crystal & space group & method & remark & formation energy referenced to the Amm2 phases of Ta$_{3}$NbO$_{10}$ and V$_{3}$NbO$_{10}$ [meV per atom] \\
\hline
Ta$_{2}$VNbO$_{10}$ & Amm2 & PET-OMat-S (machine-learned potential) & doubtful: the cell and its end members may not have kept one structure & 14.05 \\